1. ordered Mg0.5Zn0.5O (P3m1, trigonal), nitrogen-for-oxygen substitution (next to 3 Mg and 1 Zn), doped with 16.7% nitrogen and biaxially strained by +0.8% in the (0001) plane: PBE net spin magnetization integrated over the cell 1 μ_B
2. orthorhombic tridymite (SiO2) (C2221, orthorhombic), (110) facet, 4.4 Å thick layer: PBE ionisation energy 8.3 eV; vs expt.: SiO2 (amorphous): ionisation energy 9.4 eV
3. ordered Ga0.5Al0.5Sb (P3m1, trigonal): SevenNet-l3i5 (machine-learned potential) volume 30 Å3/atom
4. Hf3S5Se (Cm, monoclinic): PET-OMat-S+D3(BJ) (machine-learned potential) (remark: without LO-TO splitting) highest Γ-point phonon frequency 329 cm-1
5. Sc5Ga3O12 (R3, rhombohedral): MACE-MPA-0 (machine-learned potential) volume 11 Å3/atom
6. marcasite-type OsSb2 (100), 14.9 Å thick layer: LDA WF 4.6 eV
7. Zr2N (P42/mnm, tetragonal), sulfur-for-nitrogen substitution, 1 out of 8: LDA DOS within ~0.4 eV of E_F 0.506 states/eV per atom
8. Hf2SnSiO8 (I-4m2, tetragonal): PBEsol calculated energy band gap 3.5 eV
9. Pt2HgSe3 (P-3m1, trigonal), indium-for-platinum substitution (4-fold site), 1 out of 12: PBEsol DOS within ~0.4 eV of E_F 0.192 states/eV per atom
10. Pb2SSe (P3m1), (11-20) surface, 6.3 Å film: HSE06 ionisation energy 4.9 eV
11. Na2Li2TeSe (11-20) (R3m, rhombohedral), 7.1 Å thick layer: HSE06@PBE calculated energy band gap 3.0 eV
12. marcasite-type RuAs2 (Pnnm), (010) surface, 6.2 Å film: r2SCAN surface energy σ 1.4 J/m^2
13. NiB (Cmcm, orthorhombic): PBEsol DOS within ~0.4 eV of E_F 0.308 states/eV per atom
14. wurtzite BP (10-10), 5.5 Å thick layer: PBEsol conduction band minimum below the vacuum level 4.6 eV
15. Co4Pd3, (100) surface slab, ≈10-Å-thick layer, film plane {211} in the underlying cubic frame, outermost Pd exchanged for Ni: PBEsol DOS within ~0.2 eV of E_F 1.159 states/eV per atom, spin polarisation of the electronic states near the Fermi level -73.89 %, largest single-site spin moment (m_max) 1.858 μ_B
16. BaScGeSi, (010) surface slab, approximately 8 Å thick, indexed in the ordered unit cell, with Pb on the outermost Ge sites: PW91 DOS within ~0.2 eV of E_F 0.787 states/eV per atom
17. B20 PtGa (110), 10.4 Å thick layer: PBE (remark: doubtful: it includes the strain energy of another functional's geometry) surface energy σ 1.1 J/m^2
18. Cd3Se2S (100) (Imm2, orthorhombic), 6.5 Å thick layer: r2SCAN ionisation energy 6.0 eV
19. ordered Hf0.5Zr0.5O2 (001) (P21/c, monoclinic), 5.4 Å thick layer: PBEsol ionisation energy 6.8 eV
20. ordered TiSi0.5Ge0.5 (010) (Cmmm, orthorhombic), 4.3 Å thick layer: PBEsol WF 3.7 eV
21. WC-type NbN, neutral niobium-site vacancy, 36-atom cell, Nb-rich growth conditions: PBE defect formation energy 3.4 eV
22. TiTaSi4 (Amm2), neutral Ti vacancy, 30-atom cell, from the pure elements: r2SCAN defect formation energy 2.0 eV
23. HfZrTi2O8 (Cmm2, orthorhombic), vanadium-for-titanium substitution (site 1 of 2), 12.5% V doping: B3LYP+D3(BJ)-ATM calculated E_gap (HOMO-LUMO) 3.190 eV, net spin magnetization integrated over the cell 1 μ_B, largest single-site spin moment (m_max) 0.805 μ_B
24. LaIr2Si2 (100) (I4/mmm, tetragonal), 6.2 Å thick layer: PBEsol WF 4.2 eV
25. alpha-WSi2 (110), 11.4 Å thick layer: LDA calculated energy band gap 0.0 eV; vs expt.: WSi2 (hexagonal, P6222): band gap 0.4 eV (film, resistivity vs temperature)
26. ordered Si0.5Ge0.5 (Cm, monoclinic), neutral silicon-site vacancy (site 1 of 6), supercell size: 36 atoms: PBEsol mean outward NN displacement Δr around the defect -0.345 Å, maximum atomic displacement in the host lattice 0.689 Å
27. Ti4ZnSnN2 (P-6m2): rev-vdW-DF2 DOS within ~0.4 eV of E_F 0.533 states/eV per atom
28. SrCd2As2 (0001) (P-3m1, trigonal), 22.0 Å thick layer: HSEsol ionisation energy 4.6 eV
29. TaWCN (Pmm2, orthorhombic), niobium-for-tantalum substitution, 12.5% Nb doping: LAK DOS within ~0.4 eV of E_F 0.080 states/eV per atom
30. ZrTa5C6 (P-3m1, trigonal): LDA DOS within ~0.4 eV of E_F 0.295 states/eV per atom
31. CsNC (010) (Amm2, orthorhombic), 14.4 Å thick layer: HSE06 conduction band minimum below the vacuum level 0.9 eV
32. ordered TiCl1.5Br1.5 (R3, rhombohedral): r²SCAN+rVV10 net magnetization 0.2 μ_B/atom